Calculated properties

Crystal  Case  Method  Remark  Result
O vacancy near the a-SiO2/monolayer-MoS2 interface  4.5 Å into the amorphous SiO2 from interface 1, total charge +1, reaction: Si-H-Si → Si-Si + H on a nearby anion  HISS  one path at one site in one model; the products have a lower arrangement; not checked against measurements  ETS − EFS 1.74 eV; reaction energy ΔEr (EFS − EIS) 0.52 eV
a Ga dangling bond (backed by three N) near the interface of SiO2 on the polar faces of Al0.25Ga0.75N  0.6 Å into the Al0.25Ga0.75N from interface 1, the metal face, (0001), of Al0.25Ga0.75N against SiO2, total charge 0, reaction: among the atoms of Ga-H + HF, a step that breaks Ga-H and F-H and forms Al-F and H-H  RPBE  one path at one site in one model; a more direct path may be much lower; an end point may not be fully relaxed; not checked against measurements  ETS − EFS 0.78 eV
dangling bond on a germanium atom with two Ge and one O nearest neighbors, in the vicinity of the Al2O3/Ge(001) interface  0.9 Å into the Ge from interface 1, the upper (001) face of Ge against Al2O3, total charge 0, reaction: Ge• + HF → Ge-F + H  HISS  one path at one site in one model; the released atom ends up bonded, not free; the products have a lower arrangement; not checked against measurements  ETS − EFS 1.19 eV
otherwise clean GaN(10-10), strained by −1.5% in its plane  reaction NH3(g) + CH3* → NH2* + CH4(g) (exchange with a surface group; the molecule's H atom bonds to the surface group's C atom, and the rest of the molecule stays on the surface) at a surface Ga atom, a neighbouring N bears H, 1.28 nm² cell  rev-vdW-DF2//r2SCAN+rVV10  not checked against measurements; a higher saddle may lie on the way; the barrier may be largely the molecule's release from another site; the saddle covers only a later part of the step; the saddle covers only part of the step  energy barrier of the reverse surface reaction, from adsorbed products 0.54 eV
Ta(110) whose terrace holds 4.9 Cl atoms per nm²  etch step *TaCl2 + *Cl → TaCl3(g) (the Ta is an adatom, and takes Cl from the terrace), 1.23 nm² supercell  r2SCAN+rVV10  not checked against measurements; a higher saddle may lie on the way; the product is barely a minimum  transition-state energy relative to the adsorbed products 0.03 eV
a-Si3N4 surface at coverages of 4.3 nm⁻² for NH2 and 4.3 nm⁻² for NH  etch step (*N)3Si(NH2) + HF(g) → (*N)2SiF(NH2) + *NH (HF breaking the Si-N back bond, with a neighbouring group of the surface as the proton's relay), Si site with initial Si-N bond lengths of 1.72, 1.75, 1.77 and 1.77 Å, cleavage of the 1.77 Å bond, 1.16 nm² surface cell  r2SCAN+rVV10  this method missed its lab check on barriers; a barrierless path may exist; a higher saddle may lie on the way; its edge-sharing tetrahedra may be unusually reactive; one patch of a glass that a learned potential made; one site of one small amorphous model; the saddle covers only a later part of the step; the saddle covers only part of the step; the surface is metastable, as it has a lower form  Ea (reverse) 2.32 eV
bare (110) surface of GaAs  etch step *AsH2 + *AsH → *As + AsH3(g) (AsH3 forming from AsH2 and a neighbouring AsH; once the site has reacted with 3 HCl), cell area 1.35 nm²  r2SCAN+rVV10  not checked against measurements; the initial surface may have a lower form; the product's form varies between like surfaces  backward activation energy Ea,b (adsorbed products as reference) 0.53 eV
dangling bond on a silicon atom with two Si and one O nearest neighbors, in the vicinity of the HfSiO4/Si(001) interface  0.7 Å into the Si from interface 1, the upper (001) face of Si against HfSiO4, total charge 0, reaction: Si-H + H′2 → Si-H′ + HH′  HISS  one path at one site in one model; the products have a lower arrangement; the same calculation in HSE06 missed its lab check  ETS − EFS 2.09 eV; reaction energy ΔEr (EFS − EIS) 0.15 eV
clean Al(111)  reaction Mo(CO)6 → Mo(CO)5* + CO* (dissociative adsorption), 1.10 nm² supercell  RPBE//r2SCAN+rVV10  r2SCAN+rVV10 missed its lab check on barriers  back-reaction barrier (largest minimum-to-saddle climb) 0.94 eV
H-terminated Ge(001)-(2×1) except at the reaction site  reaction PH2* + H* → PH* + H2(g) (elimination from an adsorbed fragment; the group's H leaves with the other site's H) at the two atoms of one dimer (Ge-PH2 and Ge-H), 2.56 nm² supercell  rev-vdW-DF2//r2SCAN+rVV10  not checked against measurements; its electronic state is in doubt; the path's product lies well above the lowest  energy barrier of the reverse surface reaction, from adsorbed products -0.06 eV
hydroxylated wurtzite ZnO(10-10), with 3.0 terminal OH, 3.0 bridging OH and 3.0 H2O per nm²  reaction O-H* + SiH(NMe2)3 → O-SiH(NMe2)2* + HNMe2 (first ligand exchange), 1.34 nm² cell  RPBE//r2SCAN+rVV10  r2SCAN+rVV10 missed its lab check on barriers; a higher saddle may lie on the way; a lower path may exist; the by-product is still bonded  energy barrier of the reverse surface reaction, from adsorbed products 0.35 eV
C_3≡Si• defect near the interface of SiO2 on the polar faces of 4H-SiC  0.8 Å into the 4H-SiC from interface 1, the Si face, (0001), of 4H-SiC against SiO2, total charge 0, reaction: Si-H + H′2 → Si-H′ + HH′  RPBE  one path at one site in one model; an end point may not be fully relaxed; the products have a lower arrangement; the same calculation in HSE06 missed its lab check  ETS − EFS 2.51 eV
bare MgO(100) surface  ligand transfer O* + SiF4 → O-SiF3* + F*, which hands F to a top Mg atom (originally bonded to 5 O), 1.41 nm² supercell  ωB97M-V//r2SCAN+rVV10  not checked against measurements; a higher saddle may lie on the way; a lower path may exist; includes a rearrangement of the surface; the saddle covers only a later part of the step; the saddle covers only part of the step; the saddle may be that of another motion  Eb,rev 0.03 eV
threefold-coordinated Si atom with one dangling bond and three Si neighbours, near the interface between HfO2 and Si(001)  0.7 Å into the Si from interface 2, the lower (001) face of Si against HfO2, total charge 0, reaction: Si-F + H2O → Si-OH + HF  RPBE  one path at one site in one model; an end point may not be fully relaxed; more than one step, with one saddle converged; the path dips below its end; not checked against measurements  ETS − EFS 0.55 eV
three-coordinated Si bonded to one Ge, one O and one Si near the interface of HfO2/SiO2 on Si0.75Ge0.25(001) biaxially strained to Si  0.6 Å into the Si0.75Ge0.25 from interface 1, the upper (001) face of Si0.75Ge0.25 against SiO2, total charge 0, reaction: Si• + H2O → Si-OH + H  HISS  one path at one site in one model; the released atom ends up bonded, not free; an end point may not be fully relaxed; the path dips below its end; the products have a lower arrangement; not checked against measurements  ETS − EFS 0.71 eV
Cl-terminated (-111) surface of monoclinic HfO2 with 9.2 Cl atoms per nm²  ligand transfer Cl* + SiI(CH3)3 → I* + SiCl(CH3)3, which hands I to a top Hf atom (originally bonded to 4 O and 3 Cl), 1.31 nm² supercell  rev-vdW-DF2//r2SCAN+rVV10  r2SCAN+rVV10 missed its lab check on barriers; a far lower form of the product probably exists; a lower path may exist; includes the strain of a crowded layer  barrier for the reverse step, starting from an intermediate 0.30 eV